{"compound": "trigonal CdKLiO2", "space_group": "P3m1, #156", "method": "r²SCAN", "volume [Å³/atom]": 14.6}
{"compound": "BiSbO3", "space_group": "Pna21", "system": "-3% uniaxial strain along [100]", "method": "SevenNet-0 (machine-learned potential)", "volume [Å³/atom]": 18.1}
{"compound": "triclinic Br3K", "space_group": "P-1, #2", "method": "HSE", "calculated band gap [eV]": 2.70}
{"compound": "HfZrS2Te2", "space_group": "Cm", "system": "+1% biaxial strain in the (100) plane", "method": "rVV10", "density of states within about 0.2 eV of the Fermi level [states/eV per atom]": 0.108, "energy relative to the unstrained cell [meV/atom]": 1.661, "mean in-plane stress, positive in tension [GPa]": 0.968}